First-principles data

Q: What does r²SCAN+rVV10 give for one Nb atom on free-standing monolayer 1T-TiS2 with two S vacancies, one in each face and as close as they can be (remark: not checked against measurements; the empty opening is metastable; assumes that the spin changes freely)?
A: The trans-sheet penetration energy barrier measured from the deepest adsorption or binding site is 1.13 eV.